Computed values

TiMo$_{2}$NbS$_{8}$ (space group Imm2, No. 44), V$_\text{S}^{0}$ (site 3 of 4), 24-atom cell, μ$_{i}$ = μ$_{i}$(pure element) | GAM (remark: doubtful: it includes the strain energy of another functional's geometry) | formation energy E$_{f}$: 2.39 eV
Nb$_{15}$In (space group Pm$\bar{3}$m, No. 221), In$_\text{Nb}^{0}$ (site 2 of 4), supercell size: 32 atoms, chemical potential limit: In-rich | MACE-MPA-0 (machine-learned potential) | formation energy E$_{f}$: 0.03 eV
YCoBN (space group P4/nmm, No. 129), Y$_\text{i}^{0}$, 32-atom cell, μ$_{i}$ = μ$_{i}$(pure element) | PET-OMat-S (machine-learned potential) | formation energy E$_{f}$: 8.35 eV
In$_{3}$N$_{2}$P (space group R3, No. 146), N$_\text{P}^{0}$ (site 2 of 2), 24-atom cell, μ$_{i}$ = μ$_{i}$(pure element) | HSE06 (remark: doubtful: it includes the strain energy of another functional's geometry) | formation energy E$_{f}$: 0.24 eV
Mg2Ni3In (space group P63/mmc), neutral Mg-on-In antisite, 36-atom cell, from the pure elements | HSE06 (remark: doubtful: it includes the strain energy of another functional's geometry) | formation energy E$_{f}$: 0.27 eV
tungsten titanium molybdenum telluride WTiMo₂Te₈ (space group P-6m2), neutral W-site vacancy, 48-atom cell, from the pure elements | r²SCAN+SOC (remark: doubtful: it includes the strain energy of another functional's geometry) | formation energy E$_{f}$: 2.34 eV
AuGeP$_{2}$ (space group I$\bar{4}$2d, No. 122), Ge$_\text{P}^{0}$, 32-atom cell, μ$_{i}$ = μ$_{i}$(pure element) | MS0 (remark: doubtful: it includes the strain energy of another functional's geometry) | formation energy E$_{f}$: -0.04 eV
TaRu5 (space group C2/c), neutral Ta-on-Ru antisite (next to 10 Ru and 2 Ta), 36-atom cell, Ru-rich | PBEsol | formation energy E$_{f}$: 0.06 eV
Cd7HgS7Se (space group R3m), neutral S vacancy (site 1 of 7), 48-atom cell, from the pure elements | HSE06 | formation energy E$_{f}$: 3.07 eV
CoPtNi$_{2}$ (space group P4/mmm, No. 123), Ni$_\text{Pt}^{0}$, 32-atom cell, μ$_{i}$ = μ$_{i}$(pure element) | r²SCAN+rVV10 (remark: doubtful: it includes the strain energy of another functional's geometry) | formation energy E$_{f}$: 0.69 eV
MgAu6 (space group P4/mmm), neutral Au vacancy (12-fold site), 28-atom cell, Mg-rich | r²SCAN | formation energy E$_{f}$: 0.15 eV
Ta$_{2}$W$_{3}$Mo$_{2}$ (space group C2/m, No. 12), V$_\text{W}^{0}$ (8-fold site), 28-atom cell, μ$_{i}$ = μ$_{i}$(pure element) | r²SCAN (remark: doubtful) | formation energy E$_{f}$: 4.08 eV